First-principles data

When neutral antisite Te on the Se sublattice in hexagonal ordered GaTe₀.₅Se₀.₅ (space group #186) (72 atoms per supercell, pure elements as reference) is calculated with r2SCAN+D3(BJ), the formation enthalpy is 0.42 eV.
We ran LDA on a neutral Te vacancy (next to 6 Bi) in trigonal GeBi₂Sb₂Te₇ (space group #164) (36 atoms per supercell, pure elements as reference) (remark: doubtful) and found that its formation enthalpy is 2.03 eV.
We ran PBE+D3 on a neutral O interstitial defect in monoclinic ordered In₀.₆Al₀.₄P (space group #8) (30 atoms per supercell, pure elements as reference) (remark: doubtful: it includes the strain energy of another functional's geometry) and found that its formation enthalpy is -2.28 eV.
We ran PBEsol on neutral antisite Mg on the Zn sublattice (site 1 of 2) in trigonal ordered Mg₀.₅Zn₀.₅O (space group #164) (48 atoms per supercell, pure elements as reference) and found that its formation enthalpy is -2.93 eV.